Computed values

Within r²SCAN, AgSe (I4/m) (-2.4% uniaxial strain along [001]) is found to have a cell parameter a of 8.800 Å, a c-axis lattice parameter of 5.104 Å, a density of 6.279 g/cm^3, an average distance from each atom to its closest neighbor of 2.552 Å, a shortest center-to-vertex distance in the Ag coordination polyhedron of 2.552 Å and a maximum first-shell Ag–neighbour separation r_max of 2.616 Å.

Within r²SCAN, Mg₃BeS₄ (No. 121) is found to have a C13 of 57.75 GPa, a C33 of 88.55 GPa, a C44 of 39.72 GPa, a Voigt-Reuss-Hill Poisson ratio ν_VRH of 0.320, a speed of sound (longitudinal, polycrystalline) of 7.028 km/s and an isotropic aggregate VS of 3.615 km/s.

Mo₃WNb₃ (No. 42) (-0.75% uniaxial strain along [010]) was studied in GGA-PBEsol, where its density of states within about 0.2 eV of the Fermi energy equals 0.596 states/eV per atom, its E_strained − E_unstrained equals 0.714 meV per atom and its σ_uniaxial (tensile > 0) equals -1.808 GPa.

Within GGA-PBEsol, TiBi₂CaO₆ (No. 146) is found to have a CBM effective mass of 1.39 m_e.